Ag₂CuMg, (100)-cut slab, approximately 10 Å in thickness, {110}-oriented with respect to the parent tetragonal axes / PBEsol / WF 4.12 eV
CoCu₂ (space group I4/mmm, tetragonal) / EAM (force field) / elastic stiffness c44 84.38 GPa / ν_VRH 0.308
hexagonal La₂O₃ (space group P-3m1, trigonal) / PBEsol+D3 / E_f -3.61 eV atom⁻¹; vs expt.: formation enthalpy = -1793.7 kJ/mol (A-type, 298 K)
TiPt4Se5Te5 (space group P3m1), neutral Te vacancy (site 3 of 5), 45-atom cell / r2SCAN (remark: doubtful) / M_tot per cell 0.382 μB
LiLaGe2 (space group Pnma), Si substituting for Ge (4-fold site), 1 in 16 / HSE06 / near-Fermi-level density of states (DOS, window half-width ≈ 0.4 eV) 0.201 states/eV per atom
BaO₃Pt (space group C2/m, monoclinic) / HSE06 (remark: doubtful) / hole conductivity effective mass (directional harmonic mean) 2.024 m0
IrO₆PoRb (space group P312, trigonal) / LDA (remark: doubtful: it includes the strain energy of another functional's geometry) / E_f -1.22 eV atom⁻¹
AlC₂Ta₃ MAX phase, substitutional sodium impurity at the tantalum site (3-fold site), 1 of 24 replaced / r2SCAN / near-Fermi-level density of states (DOS, window half-width ≈ 0.4 eV) 0.229 states/eV per atom
AlFO₄Se (space group P-1, triclinic), neutral interstitial fluorine, supercell size: 28 atoms, reference: pure elements / WC (remark: doubtful: it includes the strain energy of another functional's geometry) / energy of formation 0.92 eV
LaIrO4 (space group P21/c), (001) surface, 3.7 Å film / BEEF-vdW / ionization potential 4.95 eV
Mg3V2O8 (space group Cmce), W substituting for Mg (site 1 of 2), 1 in 6 / r2SCAN (remark: doubtful: differences from other cells or methods may come from unequal k-meshes, smearings or other settings) / highest spin moment of any atom 0.965 μB
Cd4S2SeTe (space group Amm2) / Stillinger-Weber (force field) / polycrystalline shear modulus in the Voigt-Reuss-Hill approximation 31.13 GPa / Hill-averaged Young's modulus 78.26 GPa / ν_VRH 0.257 / longitudinal sound velocity v_l (polycrystalline) 4.196 km/s / transverse wave speed c_T in a polycrystalline solid 2.400 km/s / Debye temperature (elastic) 262.5 K
FeGaMnV (space group F-43m, cubic) / r2SCAN+rVV10 (remark: doubtful) / near-Fermi-level density of states (DOS, window half-width ≈ 0.2 eV) 0.735 states/eV per atom / ⟨v_F⟩ 2.363 10⁵ m/s / spin polarization ratio near the Fermi energy -25.39 % / highest spin moment of any atom 3.509 μB
GePt₂SiTi₂ (space group R3m, rhombohedral), neutral germanium vacancy (site 2 of 2), supercell size: 48 atoms, reference: pure elements / PBEsol / energy of formation 4.17 eV
Rh₂Zr, (100)-cut slab, ~11 Å thick / PBEsol / near-Fermi-level density of states (DOS, window half-width ≈ 0.2 eV) 0.846 states/eV per atom
GeNiPd (space group P4/nmm, tetragonal), substitutional arsenic impurity at the nickel site, 1 of 8 replaced / HSE06 / ΔE_sub 3.48 eV
AgCuLaY (space group F-43m, cubic), (110) surface plane, thickness t = 10.2 Å / r2SCAN+SOC / near-Fermi-level density of states (DOS, window half-width ≈ 0.2 eV) 0.910 states/eV per atom
Ti4Mo3 (space group Cm), (010) surface, 7.9 Å film / PBEsol / surface energy 2.56 J m⁻²
BrCl₂RbSr (space group P4/mbm, tetragonal), (100) surface plane, thickness t = 3.8 Å / sX-LDA / calculated E_g^dir 4.764 eV
Ag₃Bi₂CsRb₂ (space group R-3m, rhombohedral) / HSE06 / volume per atom 37.3 Å³ per atom
Fe2MnGeN (space group I4/mcm) / PBEsol (remark: not the ground state; without LO-TO splitting) / highest-frequency Γ mode without LO–TO splitting 717 cm^-1
Ca₃O₆U (space group R-3, rhombohedral), neutral hydrogen interstitial, supercell size: 40 atoms, reference: pure elements / r2SCAN (remark: doubtful: it includes the strain energy of another functional's geometry) / energy of formation 0.29 eV
Mn₂NiReSi₄Y₂ (space group I-4, tetragonal) / SevenNet-l3i5 (machine-learned potential) / transverse wave speed c_T in a polycrystalline solid 2.805 km/s / Debye temperature (elastic) 370.9 K
N₂VZr₂ (space group C2/m, monoclinic), (110) surface plane, thickness t = 4.1 Å / HSE06 / calculated energy band gap 0.00 eV